Simulation summary

* AgCu2AsTe4 in I-42m, (112) surface: RPBE adsorption energy of O by RPBE 1.53 eV
* D019 Co₃Pt (0001) surface, slab: large: RPBE adsorption energy of O by RPBE 0.15 eV
* Cu₁₂Al (310) surface in Im-3, No. 204: RPBE (remark: relaxed again to a volume 8% larger than its try's) adsorption energy of O by RPBE -0.06 eV, adsorption energy of CO by RPBE -0.55 eV, adsorption energy of O less that of CO by RPBE 0.49 eV
* Ti₁₈Al₅Sn₇N₉ (001) surface in Cm, No. 8: RPBE adsorption energy of O by RPBE 0.01 eV